First-principles data

Calculations on BaHfO9Si3 [P-6c2] with r2SCAN yield a bulk elastic modulus of 112 GPa.

With r2SCAN, we obtain for Al2TcCl6 [Fm-3m] a theoretical density of 2.64 g/cm^3, a signed distance to the hull of all other phases (positive above) of 862 meV/atom and a cohesive energy (E_coh) of 3.08 eV per atom.

With an optimally tuned hybrid (PBE-based), we obtain for PbS2 [R-3m] a tuned short-range exact-exchange admixture of 13.5 % and a quadratic spread of the Wannier function used to tune the functional of 6.23 Å².

With r2SCAN, we obtain for a (100) slab of BaDyO6SbSr [F-43m] a specific surface energy of 1.17 J/m².